Relaxed structures from a DFT study of interstitial B at the C core of the basal 90° Shockley partial in SiC (P63mc)

They can include metastable forms and reference structures, such as a clean host or a free molecule. Learned potentials proposed many of the starting structures, and made any amorphous part.

The host after the guest has left (448 C and 448 Si atoms), relaxed in r2SCAN:
896
Lattice="19.5527 -20.1928 -1.5565 17.7566 20.1928 1.5522 0 0 12.3107" pbc="T T T"
C 17.576 -17.967 -0.015
Si 19.363 -17.341 -0.011
C 19.449 -15.449 -0.011
Si 15.934 -14.8 -0.011
Si 21.235 -14.817 -0.011
C 15.969 -12.911 -0.011
C 21.28 -12.916 -0.012
Si 14.204 -12.283 -0.011
Si 19.509 -12.287 -0.012
Si 24.845 -12.296 -0.017
C 14.207 -10.413 -0.011
C 19.521 -10.397 -0.012
C 24.863 -10.389 -0.013
Si 12.433 -9.804 -0.01
Si 17.744 -9.77 -0.012
Si 28.432 -9.757 -0.014
Si 23.082 -9.748 -0.012
C 12.422 -7.935 -0.015
C 17.727 -7.88 -0.013
C 23.078 -7.84 -0.01
C 28.445 -7.828 -0.008
Si 8.889 -7.343 -0.009
Si 14.182 -7.299 -0.017
Si 19.494 -7.242 -0.012
Si 24.86 -7.193 -0.009
Si 30.239 -7.205 -0.016
C 8.902 -5.483 -0.011
C 14.147 -5.428 -0.024
C 19.444 -5.354 -0.013
C 24.833 -5.282 -0.005
C 30.267 -5.288 -0.021
Si 10.675 -4.921 -0.024
Si 5.436 -4.781 0.002
Si 15.886 -4.758 -0.017
Si 21.206 -4.705 -0.013
Si 32.088 -4.691 -0.011
Si 26.623 -4.615 0.03
C 10.703 -3.105 -0.03
C 5.532 -2.885 0.012
C 15.783 -2.868 -0.022
C 21.091 -2.811 -0.017
C 32.171 -2.785 -0.017
Si 13.994 -2.271 -0.028
Si 3.807 -2.223 0.007
Si 19.27 -2.199 -0.014
Si 24.643 -2.113 0.009
Si 30.38 -2.109 -0.029
C 13.719 -0.388 -0.031
C 3.999 -0.325 0.007
C 19.056 -0.315 -0.014
C 36.014 -0.304 -0.009
C 26.567 -2.682 0.09
Si 9.044 -2.414 0.061
Si 27.166 0.537 0.37
C 9.621 -0.702 0.772
C 11.024 -0.629 1.31
Si 25.074 0.536 1.402
C 20.225 -17.977 1.531
Si 22.027 -17.353 1.536
C 22.111 -15.459 1.53
C 16.802 -15.436 1.526
Si 18.579 -14.809 1.527
Si 23.906 -14.834 1.529
C 13.323 -12.889 1.529
C 18.621 -12.914 1.527
C 23.948 -12.926 1.526
Si 16.854 -12.286 1.527
Si 22.173 -12.287 1.527
C 11.55 -10.419 1.531
C 16.862 -10.405 1.527
C 22.19 -10.389 1.527
C 27.537 -10.401 1.526
Si 9.775 -9.812 1.533
Si 15.087 -9.786 1.528
Si 20.407 -9.76 1.527
Si 25.759 -9.745 1.527
C 9.773 -7.947 1.528
C 15.07 -7.906 1.525
C 20.395 -7.862 1.527
C 25.764 -7.826 1.529
Si 11.546 -7.347 1.531
Si 16.83 -7.265 1.525
Si 22.169 -7.221 1.528
Si 27.552 -7.184 1.535
C 11.539 -5.494 1.529
C 6.278 -5.436 1.537
C 16.783 -5.384 1.523
C 22.123 -5.329 1.528
C 27.562 -5.265 1.546
Si 8.05 -4.86 1.535
Si 13.282 -4.829 1.525
Si 18.533 -4.73 1.525
Si 23.895 -4.672 1.531
Si 29.39 -4.655 1.533
C 8.107 -2.992 1.546
C 13.246 -2.961 1.522
C 2.911 -2.852 1.545
C 18.418 -2.839 1.522
C 23.778 -2.779 1.532
C 29.46 -2.759 1.533
Si 11.505 -2.438 1.496
Si 6.425 -2.262 1.542
Si 16.61 -2.227 1.527
Si 21.939 -2.173 1.527
Si 33.125 -2.175 1.527
C 6.617 -0.352 1.548
C 1.349 -0.311 1.545
C 16.373 -0.345 1.522
C 21.689 -0.292 1.524
C 33.364 -0.283 1.499
Si 3.149 0.315 1.549
Si 19.886 0.325 1.53
Si 35.164 0.335 1.522
Si 29.926 0.392 1.523
C 14.335 2.138 1.536
C 3.335 2.206 1.544
C 8.727 2.171 1.503
C 19.713 2.218 1.534
C 24.904 2.387 1.549
Si 10.623 2.695 1.516
Si 5.146 2.826 1.54
Si 16.114 2.794 1.538
Si 21.456 2.864 1.536
Si 31.854 2.89 1.543
C 10.624 4.622 1.525
C 5.23 4.719 1.538
C 16.04 4.691 1.537
C 21.385 4.75 1.544
C 31.917 4.775 1.543
Si 7.034 5.331 1.521
Si 12.427 5.275 1.536
Si 17.815 5.343 1.541
Si 28.419 5.454 1.549
C 7.068 7.245 1.531
C 12.423 7.201 1.54
C 17.785 7.243 1.543
C 28.421 7.318 1.545
Si 10.645 7.851 1.538
Si 15.998 7.855 1.544
Si 21.336 7.89 1.547
C 10.655 9.771 1.542
C 16.003 9.755 1.546
C 21.331 9.772 1.547
C 26.643 9.776 1.547
Si 14.228 10.395 1.545
Si 19.56 10.399 1.547
Si 24.87 10.39 1.548
C 14.257 12.305 1.548
C 19.584 12.294 1.549
C 24.874 12.262 1.549
Si 16.047 12.928 1.549
Si 21.361 12.912 1.55
Si 27.664 -2.092 1.606
Si 14.504 0.234 1.563
Si 8.364 0.351 1.569
C 30.079 2.285 1.558
Si 26.655 2.99 1.601
C 26.658 4.846 1.575
Si 23.137 5.405 1.552
C 23.113 7.286 1.551
Si 26.647 7.915 1.553
C 16.107 14.824 1.551
C 21.413 14.8 1.553
Si 17.904 15.452 1.552
C 18.019 17.35 1.555
Si 16.266 17.994 1.552
C 28.156 -0.239 1.735
Si 24.683 -2.117 3.041
C 9.149 -0.449 3.007
C 30.822 -0.251 3.013
C 24.407 -0.235 2.998
Si 22.548 0.361 3.043
C 17.571 -17.966 3.065
Si 19.36 -17.34 3.068
C 19.446 -15.447 3.067
Si 15.944 -14.786 3.066
Si 21.232 -14.816 3.068
C 15.975 -12.903 3.067
C 21.278 -12.916 3.066
Si 14.207 -12.285 3.069
Si 19.507 -12.287 3.066
Si 24.845 -12.294 3.065
C 14.21 -10.415 3.069
C 19.52 -10.397 3.067
C 24.863 -10.387 3.066
Si 12.436 -9.809 3.07
Si 17.742 -9.771 3.067
Si 28.433 -9.755 3.067
Si 23.082 -9.748 3.066
C 12.428 -7.945 3.068
C 17.725 -7.881 3.066
C 23.078 -7.84 3.067
C 28.445 -7.827 3.075
Si 8.898 -7.346 3.068
Si 14.185 -7.303 3.068
Si 19.492 -7.243 3.066
Si 24.86 -7.193 3.068
Si 30.239 -7.205 3.076
C 8.912 -5.487 3.063
C 14.155 -5.434 3.069
C 19.441 -5.355 3.065
C 24.836 -5.285 3.067
C 30.269 -5.288 3.084
Si 10.671 -4.876 3.067
Si 5.435 -4.78 3.075
Si 15.893 -4.761 3.067
Si 21.203 -4.707 3.066
Si 32.095 -4.698 3.075
Si 26.625 -4.618 3.075
C 10.689 -3.011 3.065
C 5.533 -2.88 3.078
C 15.797 -2.884 3.068
C 21.083 -2.816 3.064
C 32.19 -2.803 3.078
C 26.575 -2.686 3.077
Si 8.983 -2.341 3.057
Si 14.009 -2.257 3.072
Si 3.807 -2.223 3.085
Si 19.263 -2.202 3.063
Si 30.418 -2.113 3.069
C 13.705 -0.442 3.077
C 3.994 -0.326 3.093
C 19.036 -0.32 3.057
C 36.007 -0.302 3.073
Si 11.082 0.119 3.103
Si 0.507 0.325 3.09
Si 5.785 0.291 3.108
Si 17.222 0.293 3.06
Si 32.565 0.358 3.051
C 11.479 2.029 3.063
C 6.022 2.18 3.085
C 17.048 2.19 3.066
C 22.346 2.248 3.076
C 32.707 2.252 3.076
C 27.521 2.375 3.147
Si 13.357 2.674 3.069
Si 7.849 2.813 3.065
Si 18.803 2.834 3.069
Si 24.062 2.93 3.099
Si 34.481 2.868 3.075
Si 29.271 2.996 3.092
C 13.319 4.616 3.073
C 7.915 4.697 3.068
C 18.724 4.724 3.076
C 24.022 4.802 3.101
C 29.294 4.847 3.083
Si 9.734 5.285 3.072
Si 15.116 5.295 3.075
Si 20.486 5.372 3.08
Si 25.775 5.445 3.108
Si 31.065 5.431 3.082
C 9.747 7.212 3.077
C 15.1 7.213 3.079
C 20.455 7.263 3.083
C 25.765 7.311 3.095
Si 13.318 7.845 3.078
Si 7.97 7.874 3.077
Si 18.674 7.874 3.081
Si 23.99 7.907 3.09
Si 29.307 7.912 3.085
C 13.328 9.757 3.082
C 18.672 9.765 3.084
C 23.985 9.776 3.087
Si 11.552 10.417 3.082
Si 16.898 10.395 3.083
Si 22.214 10.398 3.086
C 11.572 12.342 3.085
C 16.927 12.296 3.086
C 22.228 12.283 3.088
Si 13.372 12.949 3.085
Si 18.709 12.922 3.087
Si 24.001 12.882 3.088
C 13.42 14.85 3.086
C 18.77 14.815 3.09
Si 20.556 15.443 3.092
Si 15.231 15.466 3.089
C 15.339 17.365 3.089
Si 18.925 17.985 3.095
Si 27.873 0.563 3.441
Si 8.388 0.252 4.515
Si 29.968 0.537 4.471
C 20.224 -17.976 4.607
Si 22.024 -17.351 4.614
C 22.108 -15.456 4.607
C 16.799 -15.438 4.605
Si 18.576 -14.809 4.606
Si 23.904 -14.833 4.607
C 13.32 -12.897 4.608
C 18.62 -12.914 4.605
C 23.946 -12.925 4.603
Si 16.854 -12.286 4.607
Si 22.171 -12.286 4.604
C 11.551 -10.421 4.609
C 16.862 -10.405 4.607
C 22.189 -10.388 4.605
C 27.537 -10.399 4.605
Si 9.776 -9.816 4.609
Si 15.087 -9.786 4.608
Si 20.408 -9.758 4.605
Si 25.759 -9.743 4.605
C 9.776 -7.955 4.604
C 15.072 -7.907 4.609
C 20.396 -7.86 4.605
C 25.763 -7.823 4.608
Si 11.545 -7.346 4.604
Si 16.832 -7.265 4.607
Si 22.172 -7.219 4.605
Si 27.547 -7.173 4.614
C 11.536 -5.491 4.603
C 6.279 -5.438 4.609
C 16.786 -5.385 4.608
C 22.13 -5.323 4.605
C 27.539 -5.24 4.625
Si 8.053 -4.859 4.593
Si 13.274 -4.817 4.608
Si 18.535 -4.73 4.605
Si 23.906 -4.665 4.604
Si 29.344 -4.603 4.609
C 8.11 -2.991 4.567
C 2.913 -2.851 4.625
C 13.223 -2.943 4.616
C 18.423 -2.84 4.605
C 23.812 -2.764 4.595
C 29.342 -2.631 4.604
Si 11.469 -2.391 4.647
Si 6.424 -2.274 4.619
Si 16.621 -2.226 4.601
Si 21.95 -2.171 4.596
Si 33.136 -2.176 4.609
C 1.372 -0.311 4.636
C 16.399 -0.344 4.603
C 21.689 -0.292 4.571
C 33.366 -0.284 4.606
Si 14.55 0.238 4.564
Si 19.882 0.324 4.587
Si 35.164 0.336 4.616
Si 25.114 0.388 4.596
C 8.742 2.123 4.577
C 14.354 2.144 4.594
C 3.351 2.201 4.639
C 19.707 2.217 4.606
C 24.95 2.286 4.63
C 30.136 2.388 4.621
Si 10.632 2.692 4.61
Si 5.17 2.808 4.646
Si 16.124 2.799 4.599
Si 21.449 2.864 4.611
Si 31.887 2.933 4.617
C 10.628 4.623 4.615
C 5.238 4.71 4.629
C 16.047 4.695 4.611
C 21.382 4.751 4.618
C 26.655 4.833 4.65
C 31.936 4.804 4.618
Si 7.039 5.334 4.621
Si 12.431 5.278 4.611
Si 17.819 5.345 4.613
Si 23.13 5.418 4.627
Si 28.419 5.443 4.632
C 7.068 7.248 4.619
C 12.425 7.205 4.616
C 17.788 7.245 4.619
C 23.109 7.294 4.627
C 28.422 7.311 4.626
Si 10.647 7.855 4.615
Si 16.001 7.857 4.615
Si 21.334 7.893 4.623
Si 26.648 7.912 4.631
C 10.656 9.774 4.62
C 16.004 9.758 4.619
C 21.329 9.773 4.624
C 26.644 9.773 4.625
Si 14.229 10.398 4.619
Si 19.559 10.4 4.623
Si 24.871 10.389 4.625
C 14.256 12.308 4.623
C 19.582 12.295 4.626
C 24.877 12.262 4.624
Si 16.047 12.929 4.624
Si 21.359 12.913 4.627
C 16.107 14.825 4.627
C 21.412 14.802 4.63
Si 17.904 15.454 4.629
C 18.019 17.354 4.634
Si 16.264 17.995 4.63
Si 27.381 -2.062 4.672
C 6.623 -0.371 4.654
Si 3.189 0.31 4.657
Si 26.661 2.972 4.675
C 26.891 -0.232 4.797
C 10.981 -0.586 4.91
C 9.502 -0.577 5.683
C 17.572 -17.966 6.138
Si 19.358 -17.339 6.142
C 19.445 -15.447 6.143
Si 15.934 -14.8 6.144
Si 21.23 -14.814 6.143
C 15.968 -12.911 6.144
C 21.277 -12.914 6.143
Si 14.204 -12.284 6.145
Si 19.507 -12.286 6.143
Si 24.846 -12.296 6.14
C 14.208 -10.414 6.146
C 19.521 -10.396 6.144
C 24.864 -10.388 6.143
Si 12.434 -9.805 6.148
Si 17.743 -9.769 6.145
Si 28.434 -9.753 6.143
Si 23.082 -9.748 6.143
C 12.424 -7.937 6.148
C 17.727 -7.88 6.145
C 23.079 -7.84 6.145
C 28.446 -7.826 6.148
Si 8.893 -7.357 6.139
Si 14.183 -7.297 6.148
Si 19.494 -7.242 6.144
Si 24.86 -7.192 6.146
Si 30.239 -7.204 6.139
C 8.907 -5.509 6.125
C 14.15 -5.424 6.15
C 19.445 -5.354 6.144
C 30.267 -5.287 6.135
Si 5.43 -4.797 6.148
Si 15.891 -4.758 6.146
Si 21.207 -4.705 6.143
Si 32.089 -4.691 6.144
C 5.524 -2.905 6.148
C 15.797 -2.869 6.148
C 21.092 -2.811 6.139
C 32.171 -2.785 6.138
Si 9.004 -2.398 6.061
Si 14.017 -2.266 6.149
Si 19.271 -2.2 6.14
Si 30.38 -2.109 6.126
C 19.056 -0.315 6.139
C 24.229 -0.259 6.1
C 36.021 -0.304 6.148
C 30.644 -0.218 6.078
Si 17.236 0.301 6.138
Si 22.482 0.352 6.122
Si 32.496 0.368 6.122
C 11.67 2.119 6.128
C 17.049 2.196 6.143
C 22.335 2.247 6.146
Si 7.93 2.758 6.148
Si 13.451 2.78 6.132
Si 18.807 2.836 6.146
C 13.368 4.679 6.148
Si 15.146 5.328 6.15
C 24.833 -5.282 6.15
Si 10.669 -4.907 6.151
Si 26.622 -4.615 6.185
C 10.68 -3.082 6.16
C 26.567 -2.682 6.245
Si 3.815 -2.228 6.17
Si 24.642 -2.113 6.164
C 13.8 -0.382 6.151
C 4.072 -0.333 6.218
Si 12.017 0.219 6.187
Si 0.51 0.325 6.165
C 6.082 2.158 6.196
C 32.694 2.253 6.154
C 27.508 2.354 6.226
Si 24.055 2.935 6.152
Si 29.262 2.944 6.175
Si 34.475 2.865 6.156
C 7.94 4.671 6.153
C 18.727 4.726 6.153
C 24.019 4.804 6.159
C 29.287 4.816 6.169
Si 9.747 5.296 6.152
Si 20.488 5.372 6.157
Si 25.774 5.442 6.182
Si 31.058 5.419 6.16
C 9.75 7.22 6.155
C 15.116 7.233 6.156
C 20.456 7.263 6.161
C 25.764 7.31 6.172
Si 7.972 7.878 6.157
Si 13.328 7.854 6.152
Si 18.675 7.876 6.158
Si 23.989 7.905 6.166
Si 29.308 7.912 6.163
C 13.332 9.762 6.157
C 18.672 9.766 6.16
C 23.984 9.774 6.164
Si 11.556 10.415 6.159
Si 16.898 10.396 6.159
Si 22.214 10.397 6.163
C 11.579 12.333 6.164
C 16.926 12.297 6.163
C 22.227 12.282 6.164
Si 13.375 12.947 6.164
Si 18.708 12.922 6.164
Si 24.002 12.88 6.162
C 13.427 14.847 6.168
C 18.769 14.815 6.168
Si 20.556 15.442 6.17
Si 15.235 15.465 6.167
C 15.346 17.364 6.17
Si 18.929 17.985 6.176
Si 5.94 0.26 6.262
Si 27.165 0.537 6.525
Si 9.479 0.212 7.409
Si 8.046 -4.883 7.649
C 8.088 -3.04 7.586
Si 25.073 0.536 7.556
C 8.97 2.105 7.606
C 20.218 -17.975 7.681
Si 22.018 -17.348 7.682
C 22.105 -15.454 7.681
C 16.801 -15.436 7.682
Si 18.577 -14.808 7.681
Si 23.901 -14.83 7.675
C 13.322 -12.89 7.685
C 18.62 -12.913 7.682
C 23.944 -12.924 7.677
Si 16.854 -12.286 7.682
Si 22.17 -12.285 7.681
C 11.548 -10.419 7.687
C 16.862 -10.405 7.683
C 22.189 -10.388 7.682
C 27.539 -10.399 7.681
Si 9.774 -9.809 7.69
Si 15.087 -9.786 7.685
Si 20.407 -9.759 7.683
Si 25.76 -9.745 7.682
C 9.771 -7.943 7.688
C 15.072 -7.905 7.685
C 20.396 -7.862 7.683
C 25.765 -7.825 7.685
Si 11.543 -7.342 7.69
Si 16.832 -7.263 7.684
Si 22.17 -7.222 7.683
Si 27.552 -7.182 7.691
C 11.531 -5.487 7.692
C 6.27 -5.449 7.688
C 16.785 -5.38 7.684
C 22.124 -5.329 7.684
C 27.562 -5.264 7.702
Si 13.263 -4.801 7.684
Si 18.536 -4.729 7.683
Si 23.896 -4.672 7.687
Si 29.39 -4.655 7.688
C 2.918 -2.86 7.705
C 13.197 -2.913 7.688
C 18.425 -2.837 7.682
C 23.779 -2.779 7.688
C 29.459 -2.758 7.688
Si 6.404 -2.348 7.702
Si 11.436 -2.321 7.676
Si 16.625 -2.223 7.685
Si 21.941 -2.173 7.683
Si 33.124 -2.175 7.681
C 11.226 -0.425 7.722
C 1.364 -0.312 7.706
C 16.408 -0.338 7.691
C 21.689 -0.291 7.679
C 33.362 -0.283 7.653
Si 3.176 0.311 7.723
Si 14.597 0.279 7.695
Si 19.887 0.327 7.684
Si 35.16 0.335 7.674
Si 29.925 0.392 7.678
C 3.347 2.203 7.708
C 14.376 2.174 7.685
C 19.711 2.22 7.688
C 30.078 2.285 7.713
C 24.903 2.387 7.704
Si 5.17 2.81 7.707
Si 10.757 2.77 7.669
Si 16.145 2.817 7.686
Si 21.456 2.865 7.69
Si 31.853 2.89 7.698
C 5.237 4.71 7.699
C 10.68 4.67 7.686
C 16.058 4.71 7.691
C 21.385 4.751 7.698
C 26.657 4.846 7.73
C 31.916 4.774 7.698
Si 7.045 5.322 7.685
Si 12.465 5.316 7.689
Si 17.828 5.353 7.693
Si 23.137 5.405 7.706
Si 28.419 5.454 7.705
C 7.07 7.241 7.694
C 12.438 7.227 7.694
C 17.792 7.25 7.697
C 23.113 7.286 7.706
C 28.421 7.317 7.701
Si 10.651 7.859 7.694
Si 16.007 7.866 7.696
Si 21.336 7.89 7.701
Si 26.647 7.914 7.709
C 10.657 9.776 7.699
C 16.006 9.763 7.699
C 21.33 9.77 7.701
C 26.643 9.776 7.704
Si 14.23 10.4 7.699
Si 19.559 10.398 7.701
Si 24.868 10.387 7.702
C 14.257 12.307 7.703
C 19.581 12.292 7.703
C 24.872 12.257 7.701
Si 16.048 12.928 7.703
Si 21.357 12.907 7.704
C 16.109 14.824 7.706
C 21.408 14.793 7.706
Si 17.906 15.452 7.708
C 18.023 17.35 7.714
Si 16.269 17.994 7.708
Si 27.664 -2.092 7.761
Si 26.655 2.99 7.757
C 6.795 -0.509 7.902
C 28.155 -0.239 7.89
C 8.329 -0.529 8.619
Si 8.858 -2.356 9.107
C 17.569 -17.966 9.219
Si 19.357 -17.339 9.22
C 19.445 -15.447 9.221
Si 15.944 -14.787 9.222
Si 21.23 -14.814 9.219
C 15.975 -12.904 9.223
C 21.277 -12.914 9.22
Si 14.206 -12.286 9.225
Si 19.506 -12.286 9.221
Si 24.847 -12.298 9.214
C 14.209 -10.416 9.224
C 19.521 -10.396 9.222
C 24.865 -10.389 9.22
Si 12.436 -9.808 9.224
Si 17.743 -9.771 9.222
Si 28.433 -9.754 9.222
Si 23.083 -9.749 9.221
C 12.429 -7.944 9.221
C 17.727 -7.88 9.222
C 23.079 -7.84 9.222
C 28.445 -7.826 9.23
Si 8.889 -7.335 9.225
Si 14.183 -7.294 9.221
Si 19.494 -7.242 9.222
Si 24.861 -7.194 9.223
Si 30.239 -7.204 9.232
C 8.891 -5.468 9.215
C 14.147 -5.418 9.219
C 19.444 -5.355 9.222
C 24.836 -5.285 9.223
C 30.269 -5.288 9.24
Si 10.641 -4.851 9.205
Si 5.435 -4.802 9.24
Si 15.887 -4.754 9.221
Si 21.205 -4.706 9.222
Si 32.095 -4.698 9.23
Si 26.626 -4.617 9.23
C 10.597 -2.972 9.185
C 15.786 -2.863 9.223
C 21.086 -2.815 9.221
C 32.19 -2.803 9.233
C 26.575 -2.686 9.232
Si 14 -2.253 9.225
Si 3.819 -2.238 9.248
Si 19.27 -2.2 9.222
Si 24.684 -2.117 9.197
Si 30.417 -2.113 9.225
C 13.755 -0.367 9.248
C 19.045 -0.317 9.219
C 30.821 -0.251 9.168
C 35.999 -0.302 9.223
C 24.407 -0.235 9.153
Si 0.495 0.325 9.236
Si 17.244 0.307 9.226
Si 22.548 0.362 9.199
Si 32.564 0.358 9.205
C 6.07 2.147 9.228
C 11.67 2.131 9.227
C 17.056 2.201 9.228
C 22.344 2.249 9.232
C 32.706 2.251 9.231
Si 7.943 2.716 9.155
Si 13.455 2.786 9.23
Si 18.811 2.841 9.228
Si 34.479 2.868 9.23
Si 29.271 2.995 9.248
C 7.949 4.641 9.203
C 13.371 4.684 9.23
C 18.729 4.73 9.233
C 29.294 4.847 9.239
Si 9.754 5.286 9.222
Si 15.15 5.333 9.233
Si 20.49 5.374 9.237
Si 31.065 5.43 9.238
C 9.751 7.214 9.231
C 15.117 7.238 9.235
C 20.458 7.265 9.24
Si 7.974 7.876 9.23
Si 13.329 7.858 9.236
Si 18.677 7.878 9.238
Si 23.989 7.907 9.245
Si 29.306 7.912 9.241
C 13.331 9.766 9.239
C 18.673 9.767 9.24
C 23.984 9.776 9.243
Si 11.554 10.42 9.238
Si 16.899 10.397 9.24
Si 22.212 10.395 9.241
C 11.573 12.344 9.241
C 16.926 12.297 9.242
C 22.224 12.277 9.242
Si 13.372 12.949 9.241
Si 18.709 12.921 9.243
Si 23.997 12.875 9.24
C 18.771 14.812 9.247
C 13.421 14.85 9.241
Si 20.559 15.436 9.249
Si 15.232 15.466 9.244
C 15.338 17.364 9.243
C 5.54 -2.92 9.259
C 4.021 -0.338 9.269
Si 11.907 0.23 9.258
Si 5.837 0.257 9.3
C 27.521 2.375 9.303
Si 24.061 2.931 9.254
C 24.021 4.803 9.256
Si 25.775 5.445 9.264
C 25.765 7.312 9.251
Si 18.932 17.983 9.254
Si 27.873 0.563 9.597
Si 8.551 0.205 10.375
Si 29.969 0.537 10.626
Si 11.542 -7.342 10.749
C 11.524 -5.486 10.734
C 13.17 -2.917 10.743
Si 11.385 -2.344 10.734
C 10.993 -0.494 10.72
C 21.692 -0.292 10.729
Si 19.888 0.327 10.749
C 8.819 2.063 10.718
Si 7.043 5.316 10.745
C 20.222 -17.976 10.757
Si 22.021 -17.348 10.757
C 22.108 -15.455 10.757
C 16.8 -15.438 10.761
Si 18.578 -14.81 10.761
Si 23.903 -14.831 10.751
C 13.319 -12.896 10.763
C 18.621 -12.915 10.761
C 23.946 -12.925 10.754
Si 16.854 -12.286 10.762
Si 22.172 -12.286 10.758
C 11.549 -10.417 10.763
C 16.862 -10.405 10.762
C 22.19 -10.389 10.76
C 27.537 -10.403 10.757
Si 9.773 -9.809 10.766
Si 15.088 -9.785 10.761
Si 20.408 -9.759 10.76
Si 25.759 -9.745 10.759
C 9.769 -7.942 10.761
C 15.072 -7.905 10.758
C 20.397 -7.86 10.76
C 25.763 -7.824 10.763
Si 16.832 -7.263 10.759
Si 22.172 -7.219 10.761
Si 27.547 -7.174 10.769
C 6.292 -5.424 10.776
C 16.784 -5.38 10.758
C 22.131 -5.323 10.761
C 27.539 -5.241 10.78
Si 8.065 -4.824 10.765
Si 13.255 -4.803 10.751
Si 18.535 -4.729 10.76
Si 23.907 -4.665 10.76
Si 29.344 -4.604 10.765
C 2.911 -2.858 10.78
C 8.144 -2.909 10.774
C 18.421 -2.838 10.759
C 23.813 -2.764 10.751
C 29.342 -2.631 10.76
Si 6.429 -2.266 10.8
Si 16.622 -2.223 10.76
Si 21.952 -2.171 10.753
Si 33.135 -2.176 10.764
Si 27.381 -2.062 10.828
C 1.347 -0.312 10.775
C 16.406 -0.337 10.766
C 33.363 -0.284 10.76
Si 3.148 0.314 10.785
Si 14.594 0.276 10.774
Si 35.16 0.335 10.769
Si 25.114 0.388 10.752
C 3.341 2.205 10.772
C 14.374 2.171 10.773
C 19.708 2.22 10.766
C 24.95 2.286 10.785
C 30.136 2.387 10.776
Si 10.689 2.693 10.75
Si 5.162 2.818 10.76
Si 16.143 2.816 10.772
Si 21.45 2.866 10.769
Si 31.887 2.932 10.772
Si 26.661 2.972 10.83
C 10.643 4.623 10.763
C 5.234 4.713 10.763
C 16.056 4.708 10.772
C 21.383 4.753 10.776
C 26.655 4.832 10.806
C 31.936 4.803 10.774
Si 12.443 5.292 10.767
Si 17.827 5.352 10.774
Si 23.131 5.418 10.783
Si 28.419 5.444 10.788
C 7.07 7.237 10.761
C 12.427 7.212 10.771
C 17.792 7.249 10.776
C 23.109 7.294 10.783
C 28.421 7.311 10.782
Si 10.647 7.855 10.771
Si 16.006 7.864 10.776
Si 21.334 7.894 10.781
Si 26.647 7.914 10.787
C 10.656 9.774 10.775
C 16.006 9.762 10.779
C 21.329 9.773 10.782
C 26.643 9.776 10.781
Si 14.229 10.4 10.779
Si 19.558 10.399 10.78
Si 24.87 10.391 10.782
C 14.256 12.309 10.78
C 19.581 12.292 10.783
C 24.873 12.265 10.781
Si 16.047 12.928 10.781
Si 21.358 12.907 10.783
C 16.107 14.824 10.783
C 21.411 14.791 10.787
Si 17.904 15.452 10.785
C 18.018 17.351 10.787
Si 16.262 17.994 10.783
C 6.72 -0.379 10.855
C 26.891 -0.232 10.952
C 30.644 -0.218 12.234
Si 11.882 0.193 12.22
C 24.231 -0.259 12.256
Si 0.499 0.325 12.314
Si 5.808 0.295 12.325
Si 17.234 0.301 12.309
Si 22.485 0.352 12.279
Si 32.498 0.368 12.279
C 11.617 2.09 12.301
C 6.025 2.18 12.303
C 17.049 2.195 12.31
C 22.337 2.247 12.303
C 32.695 2.253 12.31
Si 7.862 2.761 12.254
Si 13.423 2.763 12.311
Si 18.807 2.835 12.309
Si 24.056 2.935 12.308
Si 29.263 2.944 12.331
Si 34.476 2.865 12.312
C 7.926 4.666 12.279
C 13.351 4.664 12.307
C 18.726 4.725 12.313
C 24.019 4.805 12.315
C 29.287 4.816 12.325
Si 9.736 5.282 12.296
Si 15.136 5.32 12.31
Si 20.488 5.372 12.316
Si 25.775 5.442 12.338
Si 31.058 5.42 12.315
C 9.747 7.21 12.307
C 15.11 7.227 12.312
C 20.456 7.263 12.319
C 25.764 7.31 12.327
Si 13.322 7.846 12.313
Si 7.971 7.873 12.304
Si 18.675 7.875 12.318
Si 23.99 7.907 12.323
Si 29.306 7.914 12.318
C 13.33 9.757 12.316
C 18.672 9.765 12.319
C 23.985 9.776 12.32
Si 11.555 10.413 12.316
Si 16.898 10.395 12.319
Si 22.216 10.4 12.32
C 11.578 12.331 12.319
C 16.925 12.296 12.321
C 22.232 12.286 12.322
Si 13.374 12.946 12.321
Si 18.708 12.921 12.321
Si 24.008 12.888 12.323
C 13.426 14.846 12.324
C 18.768 14.813 12.324
Si 20.556 15.438 12.326
Si 15.234 15.465 12.323
C 15.345 17.363 12.324
Si 18.925 17.983 12.327
C 27.509 2.354 12.382
